Calculated properties

Within r²SCAN+rVV10//rev-vdW-DF2, the reaction Ir(EtCp)(chd)* + O* → Ir(cyclo[C(CH2CH2)CHCHCHCH])(chd)* + OH* on Ir(100) (chd: 1,3-cyclohexadiene) (remark: this method puts whole depositions too far uphill; an adsorbed state has a lower form, perhaps behind a barrier; an adsorbate's ring lies on the surface, and has nearly left its metal) is found to have a ΔE of reaction with adsorbates at infinite separation of -4.70 eV.
Within r²SCAN+rVV10, the ligand transfer F* + NbCl5 → Cl* + NbFCl4, which hands Cl to a top Zn atom (originally bonded to 5 F) on (110)-oriented ZnF<sub>2</sub> surface (1.65 nm² slab cell) (remark: not checked against measurements; the product has a lower form) is found to have a reaction energy from the most strongly bound state found to the separated products of 2.04 eV.
The etch step *OH + *OH → *O + H2O(g) (H2O forming from OH and a neighbouring OH; once the site has reacted with 2 HCl) on clean bixbyite In<sub>2</sub>O<sub>3</sub>(111) surface (A<sub>cell</sub> = 1.78 nm²) was studied in rev-vdW-DF2//r²SCAN+rVV10 (remark: not checked against measurements; the initial surface may have a lower form), where its energy of reaction to form the isolated products equals 2.48 eV.
Within rev-vdW-DF2 on r²SCAN+rVV10 geometries, the reaction Ge-S + HCl → Ge-Cl + H-S of one molecule with one Ge-S bond in amorphous-phase GeS<sub>2</sub> (scissile bond of 2.14 Å chosen to give a low-energy product, attacked Ge center 3-fold coordinated by S, departing S 2-fold by Ge with a bond angle of 104°) (remark: the same calculation in r2SCAN+rVV10 missed its lab check on reaction energies; a learned potential made the glass; the molecule splits at another bond first; the attacked bond doesn't fully break) is found to have a Δ<sub>r</sub>E relative to the infinitely separated molecule and glass, negative if exoergic of -0.75 eV.
Within optB88-vdW//rev-vdW-DF2, the SiI<sub>3</sub>* → SiI<sub>2</sub>* + I* step on Ni-terminated δ-Ni<sub>2</sub>Si(100), indexed with b < a < c, at an Si precoverage of 13.4 nm⁻² (slab cell with a surface area of 1.05 nm²) (remark: not checked against measurements; the surface itself rearranges) is found to have a ΔE of reaction with adsorbates at infinite separation of -0.44 eV.
Within optB88-vdW//rev-vdW-DF2, the reaction SiBr3Cl* → SiBr2Cl* + Br* on Mo/Si-terminated tetragonal MoSi2(110) (remark: not checked against measurements) is found to have a ΔE of reaction with adsorbates at infinite separation of -0.55 eV.
the elementary step cyclo[CH<sub>2</sub>CH<sub>2</sub>CH<sub>2</sub>CHCHCH]* → 1,3-CHD* + H* over Pt(111) (chd: 1,3-cyclohexadiene) was studied in RPBE//rev-vdW-DF2 (remark: not checked against measurements), where its ΔE of reaction with adsorbates at infinite separation equals 0.07 eV.
the surface reaction CHC(CF<sub>3</sub>)O* + O* ⟶ CC(CF<sub>3</sub>)O* + OH* on the Rh(100) slab was studied in RPBE//rev-vdW-DF2 (remark: not checked against measurements), where its ΔE of reaction with adsorbates at infinite separation equals -0.01 eV.
the reaction Hf(N(CH3)2)(Cp)* → Hf(N(CH3)2)* + (Cp)* on Si-terminated HfSi(210) (axes b < c < a) was studied in r²SCAN+rVV10//rev-vdW-DF2 (remark: this method puts whole depositions too far uphill), where its ΔE of reaction with adsorbates at infinite separation equals 1.69 eV.
The reaction N-SiH2(NHtBu)* + H → N-SiH2* + tBuNH2 (ligand's removal by a hydrogen atom; following N-H* + SiH2(NHtBu)2 → N-SiH2(NHtBu)* + tBuNH2; the grafted Si is bonded to one NH of the surface) on β-Si3N4(0001) with 6.0 NH2 and 6.0 NH per nm² (1.50 nm² cell) was studied in HSE06-D3(BJ)//r²SCAN+rVV10 with a ωB97M-V cluster correction (remark: not checked against measurements), where its energy of reaction ΔE<sub>r</sub> (reactants and products both separated) equals 0.04 eV.
Within RPBE//rev-vdW-DF2, the reaction HCOOH* → CHOH* + O* on Ru(0001) precovered with 1.3 chd per nm² (1.59 nm² cell, chd: 1,3-cyclohexadiene) (remark: not checked against measurements; an adsorbed state may be short-lived; the search may have missed a lower arrangement of the layer) is found to have a ΔE of reaction with adsorbates at infinite separation of -0.26 eV.
Within r²SCAN+rVV10, the etch step (*Ge)GeF3 + F(g) → *Ge• + GeF4(g) (F• breaking the last Ge-Ge back bond) on Ge(111) capped by a monolayer of H, one on each topmost Ge (1.25 nm² slab cell) (remark: not checked against measurements) is found to have a best-site net reaction energy including product desorption, relative to the separated reactants of -2.36 eV.
Within r²SCAN+rVV10//rev-vdW-DF2, the reaction Si3H8* + I* → SiH3SiH2SiH2* + HI* on Si-terminated TaSi2(10-12) precovered with 6.5 I per nm² (1.53 nm² cell) (remark: not checked against measurements; the surface itself rearranges; an adsorbed state may be short-lived; it may split as it lands; the search may have missed a lower arrangement of the layer) is found to have a ΔE of reaction with adsorbates at infinite separation of 0.90 eV.
The reaction Ge2H5* → GeH2* + GeH3* (decomposition of an adsorbed fragment; the group's GeH3 moves to a surface Si atom that is three or more bonds from its site, and its Ge atom bonds to a surface Ge atom that is two bonds from its site) at the two atoms of one dimer (Si-Ge2H5 and Si-H) on otherwise clean Si0.5Ge0.5(001)-2×1, strained to the lattice of Si (−2.0%) (2.36 nm² cell) was studied in RPBE//r²SCAN+rVV10 (remark: not checked against measurements; a bare dimer is flat rather than buckled in some state; a state with two lone dangling bonds may have a lower, spin-polarized form; its electronic state is in doubt; one random arrangement of the alloy; other bonds change too; the surface rearranged as it relaxed), where its energy change of the reaction equals 0.46 eV.
Within ωB97M-V//r²SCAN+rVV10, the etch step *HfF5 + *O + HF(g) + H2O(g) → *HfF5-F + *O-H + H2O(g) (HF splitting its H-F bond over HfF5 and O, with H2O as the proton's relay) on amorphous HfO2 with 6.7 F per nm² (at a site where one Hf atom starts bonded to F at 1.89, F at 2.06, F at 2.09, F at 2.15, F at 2.16, O at 1.96 Å, 1.19 nm² cell) (remark: not checked against measurements; an adsorbed atom ends beneath the surface; one patch of a glass that a learned potential made; one site of one small amorphous model; the surface is metastable, as it has a lower form) is found to have a best-site net reaction energy including product desorption, relative to the separated reactants of -0.88 eV.
The etch step Cl2(g) → Cl (on 1 O) + Cl (on 1 Zn) (Cl2 breaking its Cl-Cl bond) on amorphous InGaZnO<sub>4</sub> (bare surface) (A<sub>cell</sub> = 1.16 nm²) was studied in RPBE//r²SCAN+rVV10 (remark: not checked against measurements; one patch of a glass that a learned potential made; the molecule's bond ends only stretched, and its full parting wasn't followed), where its energy of the product state with respect to the non-interacting reactants equals -0.36 eV.
the reaction Ni(dmap)2* + H* → Ni(dmap)* + Hdmap* on Al-terminated Ni2Al3(10-11) (Hdmap: 1-dimethylamino-2-propanol, dmap: 1-dimethylamino-2-propoxide) was studied in optB88-vdW//rev-vdW-DF2 (remark: this method puts whole depositions too far uphill), where its ΔE of reaction with adsorbates at infinite separation equals 0.95 eV.
Within optB88-vdW//rev-vdW-DF2, the elementary step CH<sub>3</sub>CH(CH<sub>3</sub>)CH<sub>3</sub>* → CH<sub>3</sub>CH(CH<sub>2</sub>)CH<sub>3</sub>* + H* on the Al/Cu-terminated η2-CuAl(001) surface, with cell axes ordered b < c < a (remark: not checked against measurements) is found to have a ΔE of reaction with adsorbates at infinite separation of -0.10 eV.
The reaction Ca-O + H2 → Ca-H + H-O of one molecule with one Ca-O bond in amorphous-phase CaMgSi<sub>2</sub>O<sub>6</sub> (at one 2.24 Å bond picked for a low transition state, with the attacked Ca bonded to 5 O, and the leaving O to 1 Si, 1 Mg and 1 Ca at angles of 99° and 107° to the bond) was studied in r²SCAN+rVV10 (remark: this method missed its lab check on reaction energies; a learned potential made the glass; other bonds change too; the search is unsure in glasses with a metal; the attacked bond doesn't fully break), where its Δ<sub>r</sub>E relative to the infinitely separated molecule and glass, negative if exoergic equals 0.77 eV.
Within r²SCAN+rVV10//rev-vdW-DF2, the reaction Co(tmeda)Cl2* → Co(CH3N(CH2)CH2CH2N(CH3)CH3)Cl2* + H* on Co/Si-terminated CoSi2(110) (tmeda: tetramethylethylenediamine) (remark: this method puts whole depositions too far uphill) is found to have a ΔE of reaction with adsorbates at infinite separation of -0.65 eV.
Within optB88-vdW//rev-vdW-DF2, the reaction SiHCl3* → SiHCl2* + Cl* on Si-terminated PtSi(011) (axes b < a < c) precovered with 3.8 CH3 per nm² (slab cell with a surface area of 1.58 nm²) (remark: not checked against measurements) is found to have a ΔE of reaction with adsorbates at infinite separation of -1.36 eV.
Within RPBE//rev-vdW-DF2, AlH<sub>2</sub>F* → AlH<sub>2</sub>* + F* on the Al-terminated NiAl(100) surface (remark: this method puts whole depositions too far uphill) is found to have a ΔE of reaction with adsorbates at infinite separation of -0.14 eV.
Within r²SCAN+rVV10, the reaction O-H* + Zr(NMe2)4 → O-Zr(NMe2)3* + HNMe2 (first ligand exchange) on hydroxylated anatase TiO2(001), with 4.7 terminal OH per nm² (1.28 nm² cell) (remark: not checked against measurements) is found to have an E(separated products, best site found) − E(separated reactants) of -2.17 eV.
Within r²SCAN on r²SCAN+rVV10 geometries, the reaction Si-CH3 + CH3OH → Si-OCH3 + CH4 of one molecule with one Si-CH3 bond in low-k organosilicate glass (SiCOH) with a 1:3 CH3:Si ratio (Si<sub>30</sub>C<sub>10</sub>O<sub>55</sub>H<sub>30</sub> supercell) (scissile bond of 1.83 Å chosen to give a low-energy transition structure, attacked Si center bearing 3 O and 1 C, departing C bearing 3 H and 1 Si, angled 108°, 112° and 113° from that bond) (remark: the same calculation in r2SCAN+rVV10 missed its lab check on reaction energies; the glass is a bond-switching model) is found to have a final-state energy relative to the free reactant molecule and pristine glass (by-product in the gas phase, negative if exoergic) of -1.24 eV.
Within RPBE//rev-vdW-DF2, CH<sub>3</sub>CH(CH<sub>2</sub>)CH<sub>3</sub> ligand loss, Al(CH<sub>3</sub>CH(CH<sub>2</sub>)CH<sub>3</sub>)2(C5H4Et)(ads) → Al(CH<sub>3</sub>CH(CH<sub>2</sub>)CH<sub>3</sub>)(C5H4Et)(ads) + CH<sub>3</sub>CH(CH<sub>2</sub>)CH<sub>3</sub>(ads), on the mixed Al/Ru-terminated RuAl(110) surface (remark: this method puts whole depositions too far uphill; an adsorbate's ring lies on the surface, and has nearly left its metal) is found to have a ΔE of reaction with adsorbates at infinite separation of -0.49 eV.
Within r²SCAN+rVV10, the reaction Si-O + HCl → Si-Cl + H-O of one molecule with one Si-O bond in amorphous-phase La<sub>2</sub>Si<sub>2</sub>O<sub>7</sub> (reaction at Si in 4-fold O coordination, cleaving a representative 1.69 Å bond to O that is linked to 2 Si and 1 La at 90° and 135° to the cleaved bond) (remark: this method missed its lab check on reaction energies; a learned potential made the glass; other bonds change too; the search is unsure in glasses with a metal; includes a lasting rearrangement of the glass) is found to have a Δ<sub>r</sub>E relative to the infinitely separated molecule and glass, negative if exoergic of 2.62 eV.
The reaction Ge-Se + H2O → Ge-OH + H-Se of one molecule with one Ge-Se bond in amorphous-phase GeSe<sub>2</sub> (representative scissile bond of 2.39 Å, attacked Ge center 4-fold coordinated by Se, departing Se 2-fold by Ge with a bond angle of 78°) was studied in PBE0-D3(BJ) on r²SCAN+rVV10 geometries (remark: the same calculation in r2SCAN+rVV10 missed its lab check on reaction energies; a learned potential made the glass), where its Δ<sub>r</sub>E relative to the infinitely separated molecule and glass, negative if exoergic equals 0.48 eV.
Within RPBE//rev-vdW-DF2, the reaction Zn(iPr-amd)(C2H5)* → Zn(iPr-amd)* + C2H5* on Co(0001) (iPr-amd: N,N'-diisopropylacetamidinate) (remark: this method puts whole depositions too far uphill) is found to have a ΔE of reaction with adsorbates at infinite separation of 0.10 eV.
Within rev-vdW-DF2 on r²SCAN+rVV10 geometries, the reaction Si-OH + HBr → Si-Br + H2O of one molecule with one Si-OH bond in amorphous SiO2 with one OH group to six Si (modelled as Si36O75H6) (mean over 3 typical bonds) (remark: the same calculation in r2SCAN+rVV10 missed its lab check on reaction energies; the glass is a bond-switching model; at some sites it includes a lasting rearrangement of the glass) is found to have a final-state energy relative to the free reactant molecule and pristine glass (by-product in the gas phase, negative if exoergic) of 0.53 eV.
Within r²SCAN+rVV10, the reaction Ta-N + H2 → Ta-H + H-N of one molecule with one Ta-N bond in amorphous-phase Ta<sub>3</sub>N<sub>5</sub> (one site selected for a low-lying transition state and product, d(Ta–N) = 2.2 Å, ∠Ta–N–Ta = 94° and 172° involving this bond, attacked Ta with 6 N neighbors, leaving N with 3 Ta) (remark: this method missed its lab check on reaction energies; a learned potential made the glass; other bonds change too; the search is unsure in glasses with a metal; the attacked bond doesn't fully break) is found to have a Δ<sub>r</sub>E relative to the infinitely separated molecule and glass, negative if exoergic of -0.37 eV.
The reaction C2H5* + H* → C2H6(g) (recombinative desorption) at two bonded surface atoms (Ga-C2H5 and As-H) on otherwise clean GaAs(111)A-2×2 (in-plane supercell area 1.66 nm²) was studied in RPBE//r²SCAN+rVV10 (remark: not checked against measurements), where its reaction energy with products at infinite separation equals -1.02 eV, its reaction energy with products still adsorbed equals -0.87 eV and its desorption energy of the gaseous product equals -0.14 eV.
Within rev-vdW-DF2, COOH* dissociating to CO<sub>2</sub>* + H* on Al/Cu-terminated θ-CuAl<sub>2</sub>(101) (remark: not checked against measurements) is found to have a ΔE of reaction with adsorbates at infinite separation of -0.31 eV.